{"compound": "GeSi2N4", "space_group": "#6", "system": "+3% biaxial strain in the (001) plane", "method": "DFT-PBEsol", "mean electron mass [m_e]": 0.39}
{"compound": "CsKGe2Br6", "space_group": "Pm", "method": "r2SCAN+D3(BJ)", "mean electron mass [m_e]": 0.59}
{"compound": "pyrochlore indium digermanate", "system": "+2.4% biaxial strain in the (001) plane", "method": "DFT-PBEsol", "mean electron mass [m_e]": 0.16}
{"compound": "Cd5HgS6", "space_group": "#156", "method": "DFT-r2SCAN", "mean electron mass [m_e]": 0.13}